Computed values

According to r2SCAN, a Zn atom (bonded to 3 O and 1 H; to 4 O without the defect; 1.88 Å from the defect) at an O vacancy holding two H (charge 0; as two H on metals; the missing O was bonded to 2 In, 1 Ga and 1 Zn; nearest metals In at 2.0 Å, Ga at 2.3 Å, In at 2.5 Å, Zn at 2.5 Å and Zn at 3.4 Å) in a-InGaZnO₄ (low density, 4.75 g/cc) (remark: not checked against measurements; a learned potential made the glass; with the core hole its sign may differ) has a Zn 1s BE shift (initial state only) vs. mean Zn BE of the defect-free film of 0.19 eV and an initial-state zinc 1s core-electron binding energy minus that of the same atom without the defect of 0.38 eV.